Computed values

InGaZnO4 (amorphous, quench rate = 3 K/ps), O atom (bonded to 1 In, 1 Ga and 1 Zn; 3.52 Å from the defect) at interstitial H (charge -1; as a hydroxyl; nearest metals In at 2.5 Å, Zn at 2.6 Å, In at 2.6 Å, Ga at 2.8 Å and Zn at 2.8 Å) by LAK on r2SCAN geometries (remark: such values missed their lab check; a learned potential made the glass; it may ionize in a larger cell; metals trap two of the electrons, and in HSE06 such forms are almost never as stable as charge +1) => C_Q(¹⁷O) -2.20 MHz